Simulation summary

| formula | symmetry | system | method | remark | surface formation energy [J/m2] |
|---|---|---|---|---|---|
| BaLaNi2As2 | P-3m1 | (11-20) face, thickness t = 8.2 Å | MS1 | doubtful: it includes the strain energy of another functional's geometry | 1.02 |